Simulation summary

a free-standing (100) film of 6 cation layers cut from polar orthorhombic (Pca21) Hf0.5Zr0.5O2, polar axis c, Hf and Zr in alternate planes, 1×2 cell, bare, doped with 1 Ce for Hf per 51 Å² cell, dopants in the outermost cation layer at the face with the lower vacuum level before doping by r2SCAN on r2SCAN+rVV10 geometries (remark: not checked against measurements; the doped film is only metastable; includes a lasting rearrangement of the host) → solution energy per cerium atom from fluorite CeO2, releasing monoclinic HfO2 -0.261 eV per Ce, ΔE_vac(doped) − ΔE_vac(undoped), both taken as the originally higher-E_vac face minus the originally lower one 0.36 eV
substrate-free HfO2 film 6 cation layers thick, cut parallel to the (001) plane of the monoclinic P21/c crystal, unpassivated slab, 2×1 in-plane supercell, 1 Ce in place of Hf per 53 Å², dopants in the second cation plane by r2SCAN+rVV10 (remark: not checked against measurements) → solution energy per cerium atom from fluorite CeO2, releasing monoclinic HfO2 0.740 eV per Ce, change in vacuum-level offset upon doping (face nearer the dopants minus far face) -0.02 eV